DFT results

orthorhombic ScCuSi [Pnma], at the r2SCAN equilibrium geometry, lattice constants ordered b < a < c by HSE06 + Boltzmann transport with a constant relaxation time (remark: the same calculation in r2SCAN missed its lab check on Hall coefficients for a constant mean free path) => ordinary R_H (B ∥ a, B → 0, 295 K) 11.8 ×10⁻¹⁰ m³/C, ordinary Hall coefficient R_0 at 295 K in a weak field parallel to b (negative for electron-like carriers) -0.122 ×10⁻¹⁰ m³/C, ordinary Hall resistivity per unit field ρ_H/B at 295 K for weak B along c (negative for electron-like conduction) 32.8 ×10⁻¹⁰ m³/C, directionally averaged low-field Hall coefficient R_0 at T = 295 K 14.8 ×10⁻¹⁰ m³/C
cubic CsAuCl3 [Pm-3m], relaxed using the r2SCAN functional by PBEsol + Boltzmann transport with a constant mean free path (remark: the same calculation in r2SCAN missed its lab check; without dispersion, so weakly bound layers or chains may lie too far apart) => 295 K ordinary Hall coeff. (low field, − for electrons, + for holes) 4.99 ×10⁻¹⁰ m³/C
NiSb3 [Im-3], r2SCAN structure by LAK + Boltzmann transport with a constant relaxation time (remark: the same calculation in r2SCAN missed its lab check on Hall coefficients for a constant mean free path) => 295 K ordinary Hall coeff. (low field, − for electrons, + for holes) -3.80 ×10⁻¹⁰ m³/C
NiAs-type nickel antimonide, relaxed using the r2SCAN functional by PBEsol + Boltzmann transport with a constant mean free path (remark: the same calculation in r2SCAN missed its lab check; the mean Hall coefficient's sign depends on the scattering that is assumed) => ordinary R_H (B ∥ a, B → 0, 295 K) 0.483 ×10⁻¹⁰ m³/C, ordinary Hall resistivity per unit field ρ_H/B at 295 K for weak B along c (negative for electron-like conduction) -1.05 ×10⁻¹⁰ m³/C, directionally averaged low-field Hall coefficient R_0 at T = 295 K -0.027 ×10⁻¹⁰ m³/C
orthorhombic La3Pd4Si4 [Immm], r2SCAN-relaxed structure, a < b < c by LAK + Boltzmann transport with a constant mean free path (remark: the same calculation in r2SCAN missed its lab check; so anisotropic that a polycrystal's value can lie far from the mean) => ordinary R_H (B ∥ a, B → 0, 295 K) 4.72 ×10⁻¹⁰ m³/C, ordinary Hall coefficient R_0 at 295 K in a weak field parallel to b (negative for electron-like carriers) 1.21 ×10⁻¹⁰ m³/C, ordinary Hall resistivity per unit field ρ_H/B at 295 K for weak B along c (negative for electron-like conduction) -0.275 ×10⁻¹⁰ m³/C, directionally averaged low-field Hall coefficient R_0 at T = 295 K 1.89 ×10⁻¹⁰ m³/C
tetragonal TiCu2P [I41/amd], relaxed using the r2SCAN functional by HSE06 + Boltzmann transport with a constant relaxation time (remark: the same calculation in r2SCAN missed its lab check on Hall coefficients for a constant mean free path; the mean Hall coefficient's sign depends on the scattering that is assumed) => ordinary R_H (B ∥ a, B → 0, 295 K) 0.342 ×10⁻¹⁰ m³/C, ordinary Hall resistivity per unit field ρ_H/B at 295 K for weak B along c (negative for electron-like conduction) -0.553 ×10⁻¹⁰ m³/C, directionally averaged low-field Hall coefficient R_0 at T = 295 K 0.044 ×10⁻¹⁰ m³/C
Sc4Rh7Ge6 [Im-3m], r2SCAN structure by r2SCAN + Boltzmann transport with a constant relaxation time (remark: this method missed its lab check on Hall coefficients for a constant mean free path) => 295 K ordinary Hall coeff. (low field, − for electrons, + for holes) 0.946 ×10⁻¹⁰ m³/C
β-yttrium trialuminide, relaxed using the r2SCAN functional by LAK + Boltzmann transport with a constant relaxation time (remark: the same calculation in r2SCAN missed its lab check on Hall coefficients for a constant mean free path; the mean Hall coefficient's sign depends on the scattering that is assumed) => ordinary R_H (B ∥ a, B → 0, 295 K) -0.851 ×10⁻¹⁰ m³/C, ordinary Hall resistivity per unit field ρ_H/B at 295 K for weak B along c (negative for electron-like conduction) -7.68 ×10⁻¹⁰ m³/C, directionally averaged low-field Hall coefficient R_0 at T = 295 K -3.13 ×10⁻¹⁰ m³/C
gamma titanium aluminide, relaxed using the r2SCAN functional by LAK + Boltzmann transport with a constant mean free path (remark: the same calculation in r2SCAN missed its lab check; a component's sign depends on the scattering that is assumed) => ordinary R_H (B ∥ a, B → 0, 295 K) -0.337 ×10⁻¹⁰ m³/C, ordinary Hall resistivity per unit field ρ_H/B at 295 K for weak B along c (negative for electron-like conduction) 0.298 ×10⁻¹⁰ m³/C, directionally averaged low-field Hall coefficient R_0 at T = 295 K -0.125 ×10⁻¹⁰ m³/C
CaGaSn [P63/mmc], r2SCAN structure by LAK + Boltzmann transport with a constant relaxation time (remark: the same calculation in r2SCAN missed its lab check on Hall coefficients for a constant mean free path; a component's sign depends on the scattering that is assumed) => ordinary R_H (B ∥ a, B → 0, 295 K) -1.38 ×10⁻¹⁰ m³/C, ordinary Hall resistivity per unit field ρ_H/B at 295 K for weak B along c (negative for electron-like conduction) 4.25 ×10⁻¹⁰ m³/C, directionally averaged low-field Hall coefficient R_0 at T = 295 K 0.500 ×10⁻¹⁰ m³/C
rhombohedral Al5Mo [R-3c], relaxed using the r2SCAN functional by LAK + Boltzmann transport with a constant mean free path (remark: the same calculation in r2SCAN missed its lab check) => ordinary R_H (B ∥ a, B → 0, 295 K) -3.98 ×10⁻¹⁰ m³/C, ordinary Hall resistivity per unit field ρ_H/B at 295 K for weak B along c (negative for electron-like conduction) -3.57 ×10⁻¹⁰ m³/C, directionally averaged low-field Hall coefficient R_0 at T = 295 K -3.84 ×10⁻¹⁰ m³/C
rhombohedral ScIr3Si7 [R-3c], relaxed using the r2SCAN functional by HSE06 + Boltzmann transport with a constant mean free path (remark: the same calculation in r2SCAN missed its lab check; its Fermi surface is small, so slight doping could change this greatly; the mean Hall coefficient's sign depends on the scattering that is assumed) => ordinary R_H (B ∥ a, B → 0, 295 K) 821 ×10⁻¹⁰ m³/C, ordinary Hall resistivity per unit field ρ_H/B at 295 K for weak B along c (negative for electron-like conduction) -1110 ×10⁻¹⁰ m³/C, directionally averaged low-field Hall coefficient R_0 at T = 295 K 176 ×10⁻¹⁰ m³/C